{"compound": "CuNbO3", "space_group": "#12", "system": "(110) surface plane", "method": "r2SCAN meta-GGA", "E_vac − E_VBM [eV]": 6.37}
{"compound": "Ni6Cr2O9", "space_group": "#162", "system": "(2-1-12) surface plane", "method": "r2SCAN meta-GGA", "E_vac − E_VBM [eV]": 4.62}
{"compound": "NaSrSiTe3", "space_group": "#12", "system": "(001) surface plane", "method": "r2SCAN meta-GGA", "E_vac − E_VBM [eV]": 4.26}
{"compound": "Sr3Zn2As2Se2", "space_group": "R-3m", "system": "(10-17) surface", "method": "r2SCAN+rVV10", "E_vac − E_VBM [eV]": 3.85}
{"compound": "CsThPa2O3N3", "space_group": "#12", "system": "(001) surface plane", "method": "r2SCAN+rVV10", "E_vac − E_VBM [eV]": 0.86}
{"compound": "PbSnP4N8", "space_group": "#160", "system": "(11-20) surface plane", "method": "r2SCAN+rVV10", "E_vac − E_VBM [eV]": 5.15}
{"compound": "KLi2SbTe4", "space_group": "#121", "system": "(101) surface plane", "method": "r2SCAN+rVV10", "E_vac − E_VBM [eV]": 4.56}
{"compound": "ZnMoN2", "space_group": "#194", "system": "(0001) surface plane", "method": "r2SCAN meta-GGA", "E_vac − E_VBM [eV]": 4.38}